amorphous Ta2O5, reaction Ta-O + CH3OH → Ta-OCH3 + H-O of one molecule with one Ta-O bond, at one 2.03 Å bond picked as typical, with the attacked Ta bonded to 6 O, and the leaving O to 3 Ta at angles of 130° and 135° to the bond, at the transition state by r²SCAN+rVV10 (remark: a learned potential made the glass; other bonds change too; the attacked bond doesn't fully break) → Bader atomic charge Q of the attacked tantalum centre 3.02 e, partial charge (Bader) on the leaving O -1.27 e, Bader charge q of the O from the incoming molecule -1.22 e, partial charge (Bader) on the transferred H 0.64 e